DFT results

According to OFR2, Sn<sub>2</sub>AgMgSr (space group I-4m2, tetragonal) (under uniaxial strain of -1.5% in the [001] direction) has a mean density of states in a window of roughly ±0.2 eV centred on E<sub>F</sub> of 0.222 states/eV per atom, a strain energy of 1.783 meV per atom and an applied uniaxial stress (σ > 0 for tension) of -1.257 GPa.

According to DFT-r2SCAN, CuCdBa<sub>2</sub> (space group R3m, rhombohedral) has a mean density of states in a window of roughly ±0.2 eV centred on E<sub>F</sub> of 0.879 states/eV per atom and an average v<sub>F</sub> of 3.782 10⁵ m/s.

According to DFT (LDA), ReTiSeTe<sub>3</sub> (space group P3m1, trigonal) has a mean density of states in a window of roughly ±0.2 eV centred on E<sub>F</sub> of 0.728 states/eV per atom.

According to DFT (LDA), Heusler TiFe2Sn (space group Fm-3m) has a mean density of states in a window of roughly ±0.2 eV centred on E<sub>F</sub> of 0.290 states/eV per atom and an average v<sub>F</sub> of 1.578 10⁵ m/s.

At the DFT-PBEsol level, Sn<sub>3</sub>PdSr (space group I4mm, tetragonal) shows a mean density of states in a window of roughly ±0.2 eV centred on E<sub>F</sub> of 0.339 states/eV per atom, a polarization-averaged intraband plasma energy of 4.558 eV, an ab-plane unscreened plasma frequency of 4.899 eV, an unscreened plasma frequency along c of 3.785 eV, a direction-averaged ρλ of 19.17 10⁻¹⁶ Ω m² and a basal-plane ρλ of 17.20 10⁻¹⁶ Ω m².

At the r2SCAN+rVV10 level, InCu<sub>2</sub>Ni (space group P4/mmm, tetragonal) shows a mean density of states in a window of roughly ±0.2 eV centred on E<sub>F</sub> of 0.452 states/eV per atom and an average v<sub>F</sub> of 6.308 10⁵ m/s.

At the DFT-HSE06 level, Sn<sub>2</sub>CaSb (space group P4/mmm, tetragonal) shows a mean density of states in a window of roughly ±0.2 eV centred on E<sub>F</sub> of 0.446 states/eV per atom.

According to OFR2, InCoIrTi (space group F-43m, cubic) (same cell size and shape as ScIrCoIn) has a mean density of states in a window of roughly ±0.2 eV centred on E<sub>F</sub> of 0.382 states/eV per atom, an average v<sub>F</sub> of 3.859 10⁵ m/s, a spin polarization ratio near the Fermi energy of 82.49 % and a largest atomic spin magnetic moment of 1.234 μB.